First-principles data

Cd₂Hg₂ZnTe₅ (I-4m2, tetragonal) was studied in GGA-PBEsol, where its minimum optical phonon frequency ω_min at the Γ point (imaginary modes negative) equals 19.62 cm-1.
Within r²SCAN, neutral hydrogen at an interstitial site (Hᵢ) in MoPd₄ (I4/m, tetragonal) (cell size N_atoms = 30) is found to have a DOS within ~0.4 eV of EF of 0.701 states/eV per atom.
Sn₃PbF₁₂ (P4/mmm, tetragonal) was studied in HSE, where its crystal density equals 3.761 g cm⁻³ and its mean nearest-neighbour distance equals 2.021 angstrom.
Within r²SCAN, Cd₄FeOSe₄ (I-4, tetragonal) is found to have a mean atomic volume of 24.6 Å³/atom.